an O vacancy holding one H in amorphous In-Ga-Zn oxide (In:Ga:Zn = 5:1:3), mean over sites by HSE06 + transition-state theory with r2SCAN prefactors (remark: a learned potential made the glass; not checked against measurements; in r2SCAN it would probably ionise first at some sites) -> log10 hopping rate [s⁻¹], metal-bound H to OH, lowest-Ea hop, charge state +1, 100 °C -3.1, log10 hopping rate [s⁻¹], metal-bound H to OH, lowest-Ea hop, charge state +1, 250 °C 1.5, log10 hopping rate [s⁻¹], metal-bound H to OH, lowest-Ea hop, charge state +1, 400 °C 4.1
an O vacancy holding one H in amorphous In-Ga oxide (In:Ga = 1:1), mean over sites by HSE06 + transition-state theory with r2SCAN prefactors (remark: a learned potential made the glass; not checked against measurements; in r2SCAN it would probably ionise first at some sites) -> log10 hopping rate [s⁻¹], metal-bound H to OH, lowest-Ea hop, charge state +1, 100 °C -1.5, log10 hopping rate [s⁻¹], metal-bound H to OH, lowest-Ea hop, charge state +1, 250 °C 2.6, log10 hopping rate [s⁻¹], metal-bound H to OH, lowest-Ea hop, charge state +1, 400 °C 5.0
O vacancy holding two H in amorphous In-Ga-Zn oxide (In:Ga:Zn = 1:3:2), averaged over sites by HISS + transition-state theory with r2SCAN prefactors (remark: a learned potential made the glass; not checked against measurements) -> log10 of the hop rate (s⁻¹) for the lowest-barrier H jump between metal atoms, charge state 0, 100 °C 2.8, log10 of the hop rate (s⁻¹) for the lowest-barrier H jump between metal atoms, charge state 0, 250 °C 5.5, log10 of the hop rate (s⁻¹) for the lowest-barrier H jump between metal atoms, charge state 0, 400 °C 7.3
an interstitial H2 molecule in amorphous In-Zn oxide (In:Zn = 2:1), mean over sites beside voids by DD-PBE0 + transition-state theory with r2SCAN prefactors (remark: a learned potential made the glass; not checked against measurements; only 4 of 8 sites gave a value) -> log10 of the lowest-barrier hop's rate per second (charge 0, from one H on metal and a hydroxyl to H2, at 100 °C) 4.6, log10 of the lowest-barrier hop's rate per second (charge 0, from one H on metal and a hydroxyl to H2, at 250 °C) 7.1, log10 of the lowest-barrier hop's rate per second (charge 0, from one H on metal and a hydroxyl to H2, at 400 °C) 8.4
V_OH defect (one H inside an O vacancy) in amorphous InGaZnO₄, averaged over sites by DD-PBE0 + transition-state theory with r2SCAN prefactors (remark: a learned potential made the glass; not checked against measurements; in r2SCAN it would probably ionise first at some sites) -> log10 of the hop rate (s⁻¹) for the lowest-barrier H jump between metal atoms, charge state +1, 100 °C -12.3, log10 of the hop rate (s⁻¹) for the lowest-barrier H jump between metal atoms, charge state +1, 250 °C -5.0, log10 of the hop rate (s⁻¹) for the lowest-barrier H jump between metal atoms, charge state +1, 400 °C -0.9
V_O containing one H in amorphous In_1Ga_3Zn_6O_x, averaged over sites by DD-PBE0 + transition-state theory with r2SCAN prefactors (remark: a learned potential made the glass; not checked against measurements) -> log10 of the hop rate (s⁻¹) for the lowest-barrier H jump between metal atoms, charge state +1, 100 °C -7.1, log10 of the hop rate (s⁻¹) for the lowest-barrier H jump between metal atoms, charge state +1, 250 °C -1.4, log10 of the hop rate (s⁻¹) for the lowest-barrier H jump between metal atoms, charge state +1, 400 °C 1.9
H₂_i molecule in a-In-Ga-Zn-O at an In:Ga:Zn atomic ratio of 1:1:4, mean over near-void sites by HSE06 + transition-state theory with r2SCAN prefactors (remark: a learned potential made the glass; not checked against measurements) -> log10 of the rate per second for H₂ converting to one H on a metal site and a hydroxyl, lowest-barrier path, charge 0, at 100 °C 7.5, log10 of the rate per second for H₂ converting to one H on a metal site and a hydroxyl, lowest-barrier path, charge 0, at 250 °C 8.8, log10 of the rate per second for H₂ converting to one H on a metal site and a hydroxyl, lowest-barrier path, charge 0, at 400 °C 9.5
O vacancy holding two H in amorphous In-Ga-Zn oxide (In:Ga:Zn = 1:1:2), averaged over sites by HSE06 (relaxed in HSE06) + transition-state theory with r2SCAN prefactors (remark: a learned potential made the glass; not checked against measurements; in r2SCAN it would probably ionise first at some sites) -> log10 of the hop rate (s⁻¹) for the lowest-barrier H jump between metal atoms, charge state 0, 100 °C 1.3, log10 of the hop rate (s⁻¹) for the lowest-barrier H jump between metal atoms, charge state 0, 250 °C 4.8, log10 of the hop rate (s⁻¹) for the lowest-barrier H jump between metal atoms, charge state 0, 400 °C 6.7
H₂_i molecule in a-In-Ga-Zn-O at an In:Ga:Zn atomic ratio of 1:4:1, mean over near-void sites by HISS + transition-state theory with r2SCAN prefactors (remark: a learned potential made the glass; not checked against measurements) -> decimal logarithm of the lowest-barrier H₂ hopping rate per second at 100 °C, charge 0 -3.4, decimal logarithm of the lowest-barrier H₂ hopping rate per second at 250 °C, charge 0 1.1, decimal logarithm of the lowest-barrier H₂ hopping rate per second at 400 °C, charge 0 3.6
O vacancy holding two H in amorphous In-Ga-Zn oxide (In:Ga:Zn = 1:2:1), averaged over sites by HSE06 (relaxed in HSE06) + transition-state theory with r2SCAN prefactors (remark: a learned potential made the glass; not checked against measurements) -> log10 of the hop rate (s⁻¹) for the lowest-barrier H jump between metal atoms, charge state 0, 100 °C 3.9, log10 of the hop rate (s⁻¹) for the lowest-barrier H jump between metal atoms, charge state 0, 250 °C 6.4, log10 of the hop rate (s⁻¹) for the lowest-barrier H jump between metal atoms, charge state 0, 400 °C 7.8
interstitial H in non-crystalline In-Ga oxide of metal ratio In:Ga = 3:1, averaged over sites by HSE06 (relaxed in HSE06) + transition-state theory with r2SCAN prefactors (remark: a learned potential made the glass; not checked against measurements) -> log₁₀ Γ (Γ in s⁻¹), minimum-barrier O-to-O proton hop, charge +1, T = 100 °C 6.8, log₁₀ Γ (Γ in s⁻¹), minimum-barrier O-to-O proton hop, charge +1, T = 250 °C 8.3, log₁₀ Γ (Γ in s⁻¹), minimum-barrier O-to-O proton hop, charge +1, T = 400 °C 9.3
V_O filled by one H in amorphous Ga-Zn-O, Ga:Zn = 5:1, averaged over sites by HISS + transition-state theory with r2SCAN prefactors (remark: a learned potential made the glass; not checked against measurements) -> log10 of the hop rate (s⁻¹) for the lowest-barrier H jump between metal atoms, charge state +1, 100 °C -8.4, log10 of the hop rate (s⁻¹) for the lowest-barrier H jump between metal atoms, charge state +1, 250 °C -2.2, log10 of the hop rate (s⁻¹) for the lowest-barrier H jump between metal atoms, charge state +1, 400 °C 1.2